Calculated properties

Task: estimate the r2SCAN+rVV10 result for Mo on free-standing 1L h-BN with a single-ring hexavacancy (adatom binding site, substrate supercell of 66 atoms).
Answer: energy of the highest occupied state referenced to the atom-side vacuum level -4.94 eV and LUMO level, with the atom-side vacuum level as zero -3.84 eV

Q: What does hybrid DFT (HSE06) give for Hf0.5Zr0.5O2 (Pca2₁) doped with Ce at 25% of the cation sublattice (zero external stress, random alloy modelled by one Hf12Zr12Ce8O64 SQS) (remark: not checked against measurements; the polar phase is strongly distorted)?
A: The a-axis length is 5.325 angstrom, the lattice parameter b is 5.152 angstrom and the cell length c is 5.176 angstrom.

Q: What does TASK give for an O dangling bond on a single Si near the SiO2/Si(110) interface (model 2) (3.6 Å into the a-SiO2 from interface 2) (remark: one site in one model; shallow levels aren't counted; a metastable neutral radical may be missing)?
A: The q for all EF within the Si band gap is -1 e.

Task: estimate the B2GP-PLYP-D3(BJ)//ωB97X-D3(BJ) result for the gas-phase dissociation P(SH) → P + SH (remark: not checked against measurements; a ground state's spin is unsure).
Answer: bond dissociation energy D_0 2.66 eV